DFT results

| compound | symmetry | theory | result |
|---|---|---|---|
| β-vanadium pentoxide | - | r2SCAN + SOC | valence-band spin splitting 0.00 meV; linear spin-splitting coefficient for holes 0.00 eV Å; spin splitting of the conduction band 0.00 meV; linear spin-splitting coefficient of the conduction band 0.00 eV Å |
| Hf2Pd2AlBi | I-42d | r2SCAN + SOC | valence-band spin splitting 42 meV; linear spin-splitting coefficient for holes 0.23 eV Å; spin splitting of the conduction band 12 meV; linear spin-splitting coefficient of the conduction band 0.28 eV Å |
| Na4P4O8N4H4·2H2O | C2/c | r2SCAN + SOC | valence-band spin splitting 0.00 meV; linear spin-splitting coefficient for holes 0.00 eV Å; spin splitting of the conduction band 0.00 meV; linear spin-splitting coefficient of the conduction band 0.00 eV Å |
| SrYCuTe2S | Cmcm | r2SCAN + SOC | valence-band spin splitting 0.00 meV; linear spin-splitting coefficient for holes 0.00 eV Å; spin splitting of the conduction band 0.00 meV; linear spin-splitting coefficient of the conduction band 0.00 eV Å |
| RbCaLaCl6 | P-31c | r2SCAN + SOC | valence-band spin splitting 0.00 meV; linear spin-splitting coefficient for holes 0.00 eV Å; spin splitting of the conduction band 0.00 meV; linear spin-splitting coefficient of the conduction band 0.00 eV Å |
| Ra3OsO7 | P4/mbm | r2SCAN + SOC | valence-band spin splitting 0.00 meV; linear spin-splitting coefficient for holes 0.00 eV Å; spin splitting of the conduction band 0.00 meV; linear spin-splitting coefficient of the conduction band 0.00 eV Å |
| rock-salt lead selenide | - | r2SCAN + SOC | valence-band spin splitting 0.00 meV; linear spin-splitting coefficient for holes 0.00 eV Å; spin splitting of the conduction band 0.00 meV; linear spin-splitting coefficient of the conduction band 0.00 eV Å |
| Ra(OH)Br | Pnma | r2SCAN + SOC | valence-band spin splitting 0.00 meV; linear spin-splitting coefficient for holes 0.00 eV Å; spin splitting of the conduction band 0.00 meV; linear spin-splitting coefficient of the conduction band 0.00 eV Å |
| Cs2PdC2 | P-3m1 | r2SCAN + SOC | valence-band spin splitting 0.00 meV; linear spin-splitting coefficient for holes 0.00 eV Å; spin splitting of the conduction band 0.00 meV; linear spin-splitting coefficient of the conduction band 0.00 eV Å |
| C3H8MgN2O6 | P2_12_12_1 | r2SCAN + SOC | valence-band spin splitting 0.00 meV; spin splitting of the conduction band 0.00 meV |
| CeOBr2 | P2_1/m | r2SCAN + SOC | valence-band spin splitting 0.00 meV; linear spin-splitting coefficient for holes 0.00 eV Å; spin splitting of the conduction band 0.00 meV; linear spin-splitting coefficient of the conduction band 0.00 eV Å |
| C13H14Cl2N2O2RuS | P-1 | r2SCAN + SOC | valence-band spin splitting 0.00 meV; linear spin-splitting coefficient for holes 0.00 eV Å; spin splitting of the conduction band 0.00 meV; linear spin-splitting coefficient of the conduction band 0.00 eV Å |